Simulation summary

r2SCAN molecular dynamics run on InGaAs2, knocked-on indium atom, CuAu-ordered zinc blende, PKA bonded to 4 As, 144-atom supercell, 0 K, recoil ≈3° off [-1-1-1], 67° from the nearest bond direction, impact parameter 2.1 Å to the As atom 4.3 Å ahead (remark: not checked against measurements; may be off, as a trajectory didn't conserve energy well; from the kinematics of one head-on collision with a free atom) finished: minimum incident H ion energy to transfer the threshold displacement energy (any surviving defect) = 252 eV, minimum incident He ion energy to transfer the threshold displacement energy (any surviving defect) = 66.7 eV, minimum incident B ion energy to transfer the threshold displacement energy (any surviving defect) = 27.6 eV, minimum incident F ion energy to transfer the threshold displacement energy (any surviving defect) = 17.8 eV, minimum incident Ar ion energy to transfer the threshold displacement energy (any surviving defect) = 11.3 eV, minimum incident As ion energy to transfer the threshold displacement energy (any surviving defect) = 9.09 eV